Simulation summary

Calculations on rhombohedral TaVC2 in R-3m, rhombohedral with AM05 yield a theoretical band-gap energy of 0.0 eV.
With DFT (LDA), we obtain for Cd4SSe2Te in Pmmm a speed of sound (shear waves, polycrystal) of 2.178 km/s and a θD from elastic constants of 256.7 K.